Within DFT (PBEsol), a single Cu adatom on Mo(110) with Bi in a quarter of its top layer (remark: not checked against measurements; the added element's arrangement is assumed) is found to have a lowest hopping diffusion barrier of 0.753 eV and an activation energy for adatom exchange with a surface atom of 1.300 eV.
Within r2SCAN+rVV10, a single Ru adatom on W(110) with Ag in a quarter of its top layer (remark: not checked against measurements; the added element's arrangement is assumed) is found to have a lowest hopping diffusion barrier of 2.115 eV and an activation energy for adatom exchange with a surface atom of 1.557 eV.
Rh/Rh(100), single adatom was studied in DFT (PBEsol) (remark: the same calculation in r2SCAN+rVV10 missed its lab check on barriers), where its lowest hopping diffusion barrier equals 1.012 eV and its activation energy for adatom exchange with a surface atom equals 1.326 eV.
an isolated Au atom on 2×1-reconstructed Si(100) with each dimer atom capped by one Cl was studied in rev-vdW-DF2 (remark: the same calculation in r2SCAN+rVV10 missed its lab check on barriers; it lies within the top layers, so is no ordinary adatom), where its lowest hopping diffusion barrier equals 0.148 eV and its hopping diffusion barrier E_hop along the next-easiest direction after the easiest equals 0.857 eV.
Within r2SCAN+rVV10, one Ru adatom on 0.25 ML I/Cu(111) (remark: not checked against measurements; the adatom is metastable, as it's lower once it enters or rearranges the surface; functionals disagree on its spin; the added element's arrangement is assumed) is found to have a lowest hopping diffusion barrier of 0.160 eV.
Within r2SCAN+rVV10, one Ir adatom on Ir(111) with substitutional Cu at x = 0.25 in the first atomic layer (remark: not checked against measurements; the added element's arrangement is assumed) is found to have a lowest hopping diffusion barrier of 0.901 eV and an activation energy for adatom exchange with a surface atom of 1.345 eV.
a single Ta adatom on clean TaC(100) was studied in r2SCAN+rVV10 (remark: this method missed its lab check on barriers), where its lowest hopping diffusion barrier equals 0.305 eV.
Within r2SCAN+rVV10, a single Co adatom on bare RuAl(110) (remark: this method missed its lab check on barriers; the program warned about an electronic state; the slab's magnetism may be an artefact) is found to have a lowest hopping diffusion barrier of 0.607 eV.